Computed values

When largely disordered Sr3Cd on amorphous Al2O3 is calculated with r2SCAN meta-GGA (remark: a learned potential made the glass; this method failed its lab check), the effective work function (EWF) is 3.005 eV. We ran r2SCAN meta-GGA on crystalline W$_3$Lu on an Al$_2$O$_3$ substrate (remark: a learned potential made the glass; this method failed its lab check) and found that its effective work function (EWF) is 4.044 eV. We ran r2SCAN meta-GGA on Pd$_3$Sr on a SiO$_2$ substrate (remark: a learned potential made the glass) and found that its effective work function (EWF) is 3.430 eV, its work function of the metal surface exposed by separating the interface is 2.304 eV and its unrelaxed work of separation is 1.171 J m-2. When Zr$_3$Pt on an Al$_2$O$_3$ substrate is calculated with r2SCAN meta-GGA (remark: a learned potential made the glass; this method failed a lab check: effective work function on HfO₂), the effective work function (EWF) is 3.782 eV. We ran r2SCAN meta-GGA on crystalline CrOs on a HfO$_2$ substrate, interfacial oxygen 2 nm⁻² (remark: a learned potential made the glass; this method failed its lab check) and found that its effective work function (EWF) is 4.445 eV. We ran r2SCAN meta-GGA on crystalline Hf3ScN4 on amorphous HfO2 (remark: a learned potential made the glass; this method failed its lab check) and found that its effective work function (EWF) is 3.294 eV. When crystalline Ta3V on amorphous Al2O3 with 7 O/nm² between them is calculated with r2SCAN meta-GGA (remark: a learned potential made the glass; this method failed its lab check), the effective work function (EWF) is 4.308 eV. When crystalline Ni on amorphous Al2O3 with 7 O/nm² between them is calculated with r2SCAN meta-GGA (remark: a learned potential made the glass; this method failed its lab check), the effective work function (EWF) is 6.312 eV. When largely disordered Au$_3$Zr on a ZrO$_2$ substrate, interfacial oxygen 2 nm⁻² is calculated with r2SCAN meta-GGA (remark: a learned potential made the glass; this method failed its lab check), the effective work function (EWF) is 4.074 eV. When crystalline Nb on a ZrO$_2$ substrate is calculated with r2SCAN meta-GGA (remark: a learned potential made the glass; this method failed its lab check), the effective work function (EWF) is 3.579 eV. We ran r2SCAN meta-GGA on crystalline CrPt on a HfO$_2$ substrate (remark: a learned potential made the glass; this method failed its lab check) and found that its effective work function (EWF) is 4.455 eV. When AuZr on amorphous Al2O3 is calculated with r2SCAN meta-GGA (remark: a learned potential made the glass; this method failed a lab check: effective work function on HfO₂), the effective work function (EWF) is 3.828 eV. When crystalline W$_3$Sc on a HfSiO$_4$ substrate, interfacial oxygen 4.5 nm⁻² is calculated with r2SCAN meta-GGA (remark: a learned potential made the glass; this method failed its lab check), the effective work function (EWF) is 4.185 eV. We ran r2SCAN meta-GGA on crystalline ScZrC$_2$ on a ZrO$_2$ substrate, interfacial oxygen 7 nm⁻² (remark: a learned potential made the glass; this method failed its lab check) and found that its effective work function (EWF) is 4.649 eV. We ran r2SCAN meta-GGA on Re3La on amorphous Al2O3 (remark: a learned potential made the glass; this method failed a lab check: effective work function on HfO₂) and found that its effective work function (EWF) is 3.471 eV. We ran r2SCAN meta-GGA on crystalline Ti3MoN4 on amorphous HfO2 with 2 O/nm² between them (remark: a learned potential made the glass; this method failed its lab check) and found that its effective work function (EWF) is 4.409 eV. When crystalline CuRh on a HfO$_2$ substrate, interfacial oxygen 4.5 nm⁻² is calculated with r2SCAN meta-GGA (remark: a learned potential made the glass; this method failed its lab check), the effective work function (EWF) is 5.491 eV. We ran r2SCAN meta-GGA on largely disordered Zr$_3$Cr on a ZrO$_2$ substrate, interfacial oxygen 4.5 nm⁻² (remark: a learned potential made the glass; this method failed its lab check) and found that its effective work function (EWF) is 3.532 eV. When crystalline HfNbC2 on amorphous ZrO2 with 4.5 O/nm² between them is calculated with r2SCAN meta-GGA (remark: a learned potential made the glass; this method failed its lab check), the effective work function (EWF) is 3.619 eV. We ran r2SCAN meta-GGA on crystalline Mo$_3$TaN$_4$ on an Al$_2$O$_3$ substrate (remark: a learned potential made the glass; this method failed its lab check) and found that its effective work function (EWF) is 3.545 eV. When largely disordered Al$_3$Pt on an Al$_2$O$_3$ substrate, interfacial oxygen 2 nm⁻² is calculated with r2SCAN meta-GGA (remark: a learned potential made the glass; this method failed its lab check), the effective work function (EWF) is 3.614 eV. We ran r2SCAN meta-GGA on Nb on an Al$_2$O$_3$ substrate (remark: a learned potential made the glass; this method failed a lab check: effective work function on HfO₂) and found that its effective work function (EWF) is 3.919 eV. We ran r2SCAN meta-GGA on crystalline Zr on a HfSiO$_4$ substrate, interfacial oxygen 7 nm⁻² (remark: a learned potential made the glass; this method failed its lab check) and found that its effective work function (EWF) is 3.922 eV. We ran r2SCAN meta-GGA on crystalline Ag on a HfO$_2$ substrate (remark: a learned potential made the glass; this method failed its lab check) and found that its effective work function (EWF) is 4.281 eV. When crystalline HfTi on a ZrO$_2$ substrate, interfacial oxygen 2 nm⁻² is calculated with r2SCAN meta-GGA (remark: a learned potential made the glass; this method failed its lab check), the effective work function (EWF) is 3.743 eV. When crystalline Ni$_3$Ir on a HfSiO$_4$ substrate is calculated with r2SCAN meta-GGA (remark: a learned potential made the glass; this method failed its lab check), the effective work function (EWF) is 5.019 eV. When crystalline W$_3$Cr on an Al$_2$O$_3$ substrate, interfacial oxygen 4.5 nm⁻² is calculated with r2SCAN meta-GGA (remark: a learned potential made the glass; this method failed its lab check), the effective work function (EWF) is 4.367 eV. We ran r2SCAN meta-GGA on crystalline Zr$_3$MoN$_4$ on a ZrO$_2$ substrate (remark: a learned potential made the glass; this method failed its lab check) and found that its effective work function (EWF) is 3.519 eV. When largely disordered RuY on a ZrO$_2$ substrate, interfacial oxygen 4.5 nm⁻² is calculated with r2SCAN meta-GGA (remark: a learned potential made the glass; this method failed its lab check), the effective work function (EWF) is 3.471 eV. When Ir3Si on amorphous Al2O3 is calculated with r2SCAN meta-GGA (remark: a learned potential made the glass; this method failed a lab check: effective work function on HfO₂), the effective work function (EWF) is 4.847 eV. We ran r2SCAN meta-GGA on crystalline W on amorphous ZrO2 with 4.5 O/nm² between them (remark: a learned potential made the glass; this method failed its lab check) and found that its effective work function (EWF) is 4.268 eV. When Ni$_3$Zn on a SiO$_2$ substrate is calculated with r2SCAN meta-GGA (remark: a learned potential made the glass), the effective work function (EWF) is 4.155 eV, the work function of the metal surface exposed by separating the interface is 4.382 eV and the unrelaxed work of separation is 0.590 J m-2.